C on O's site next to C on O's site in alpha-Al2O3 (R-3c) (charge 0, spin 1, about C1 symmetry, nucleus: Al with 5 O at 1.86 to 2.01 Å and 1 C at 1.98 Å, 1.98 Å from the atom with the most spin, mean of 2 alike) was studied in r2SCAN on HSE06 geometries (remark: the isotropic part lacks core polarization), where its ²⁷Al Fermi contact coupling A_iso equals 75.1 MHz and its axial part b of the aluminum-27 hyperfine interaction (A∥ = A_iso + 2b) equals 5.82 MHz. The Si_{Al}-Ti_{Al} associate in wurtzite aluminium nitride (charge +1, spin 1/2, about C1 symmetry, nucleus: Al with 4 N at 1.88 to 1.89 Å, 3.14 Å from the atom with the most spin) was studied in r2SCAN on HSE06 geometries (remark: the isotropic part lacks core polarization), where its ²⁷Al Fermi contact coupling A_iso equals 10.8 MHz and its axial part b of the aluminum-27 hyperfine interaction (A∥ = A_iso + 2b) equals 0.86 MHz.